Computed values

| Formula | Space group | Case | measured | Method | Remark | Result |
|---|---|---|---|---|---|---|
| Ga3Al2P4Sb | Imm2 | +1.5% biaxial strain in the (001) plane | - | GW (G0W0 from r2SCAN) | - | theoretical band gap 1.63 eV |
| HfPdRuGa | F-43m | - | - | rMS-RPBEl | - | volume 15.6 Å³/atom |
| wurtzite zinc monoselenide | - | - | - | r2SCAN-L | - | energy relative to the rocksalt structure -304.4 meV/atom |
| Ti3V3MoCo | R3 | - | - | DFT-r2SCAN | - | volume 14.3 Å³/atom |
| CaMg3La2Ni4 | C222 | on the lattice of CaMg3La2Pt4 | - | DFT-PBEsol | - | theoretical band gap 0.00 eV |
| CoPd | Pmma | -3% biaxial strain in the (001) plane | - | SevenNet-l3i5 (machine-learned potential) | - | energy relative to the unstrained cell 18.08 meV/atom; mean in-plane stress, positive in tension -7.141 GPa |
| Ag3CuAl4Te8 | P-4 | - | - | PET-OMat-S+D3(BJ) (machine-learned potential) | without LO-TO splitting | top optical phonon 336 cm-1 |
| AuSi4As2 | C2/m | - | - | mBEEF | - | density of states within about 0.2 eV of the Fermi level 0.268 states/eV per atom |
| Co2Ni2Cu3 | Imm2 | -1.5% uniaxial strain along [001], other dimensions held | - | DFT-PBEsol | - | theoretical band gap 0.00 eV |
| MnGeO2 | Cmc21 | -2% biaxial strain in the (010) plane | - | rev-vdW-DF2 | - | theoretical smallest direct gap 0.831 eV |
| elemental sulfur (S) | Pm-3m | at 1.5 GPa | S (Fddd) at ambient pressure: band gap 2.65 eV (direct) | HSE12s | - | theoretical band gap 0.00 eV |
| In7GaSb5As3 | P3m1 | - | - | DFT-r2SCAN | - | lattice constant a 4.476 Å; lattice constant c 29.52 Å; density 5.535 g/cm³; mean distance to the nearest neighbour 2.714 Å; shortest distance from Ga to its first shell of neighbours 2.668 Å; longest distance from Ga to its first shell of neighbours 2.677 Å |